DFT results

hybrid DFT (HSE06) gives F incorporated on the O sublattice complexed with Y incorporated on the Hf sublattice in monoclinic hafnium oxide (charge +1, spin 1/2, on the O site with 3 Hf at a mean 2.08 Å, about C1 symmetry, nucleus: Hf with 7 O at 2.06 to 2.18 Å, 2.13 Å from the atom with the most spin) (remark: the isotropic part lacks core polarization) a ¹⁷⁷Hf HFC principal value A$_{ii}$ (lowest in magnitude) of -19.1 MHz, an intermediate-magnitude principal value of the ¹⁷⁷Hf hyperfine tensor of -21.1 MHz and a principal component of A(¹⁷⁷Hf) with the largest absolute value of -22.0 MHz.